Simulation summary

crystal & symmetry & case & theory & defect's acceptor level, above the valence-band top [eV] & defect's deepest level, from the nearer band edge [eV] & peak energy of the acceptor's emission [eV] & defect's classical barrier to capture [eV] \\
\hline
CdZn$_{2}$BeS$_{4}$ & Pmn2$_{1}$ & P on the S site & r2SCAN, against HSE06's band edges & 1.25 & 1.25 & 1.93 & 2.54 \\